Simulation summary

Q: What does r2SCAN give for Ba3Zn2Sn4 in C2/m?
A: The states at Fermi level with spin-orbit coupling is 0.24 per eV per atom.

Q: What does r2SCAN+rVV10 give for orthorhombic CH₄I in #40?
A: The states at Fermi level with spin-orbit coupling is 0.10 per eV per atom.

Q: What does r2SCAN give for monoclinic CoMn₂Te₄ in #12?
A: The states at Fermi level with spin-orbit coupling is 0.37 per eV per atom.

Q: What does r2SCAN+rVV10 give for Pd4AuTe8 in R-3m?
A: The states at Fermi level with spin-orbit coupling is 0.49 per eV per atom.

Q: What does r2SCAN give for CsCl-type CaTl in #221?
A: The states at Fermi level with spin-orbit coupling is 0.46 per eV per atom.

Task: estimate the r2SCAN result for monoclinic Y₄Pt₅Cu in #12.
Answer: states at Fermi level with spin-orbit coupling 0.43 per eV per atom and cohesive energy with spin-orbit coupling 5.73 eV/atom

Task: estimate the r2SCAN result for tetragonal Ni₁₄GeSb in #123.
Answer: states at Fermi level with spin-orbit coupling 1.04 per eV per atom

Q: What does r2SCAN give for Ag4Au4Bi in I4/mmm?
A: The states at Fermi level with spin-orbit coupling is 0.31 per eV per atom.